compound, symmetry, case, method, remark, Pt–Pt distance for the most elongated Pt–Pt neighbor pair under 0% shear strain [Å], Pt–Pt distance for the most elongated Pt–Pt neighbor pair under 1.4% shear strain [Å], Pt–Pt distance for the most elongated Pt–Pt neighbor pair under 2.4% shear strain [Å], Pt–Pt distance for the most elongated Pt–Pt neighbor pair under 3% shear strain [Å], Pt–Pt distance for the most elongated Pt–Pt neighbor pair under 3.5% shear strain [Å], Pt–Pt distance for the most elongated Pt–Pt neighbor pair under 4.4% shear strain [Å]
Pt, Fm-3m, fully relaxed (111)[1-10] shear deformation, DFT (r2SCAN), "a lower, probably false magnetic state was set aside", 2.786, 2.804, 2.820, 2.830, 2.839, 2.858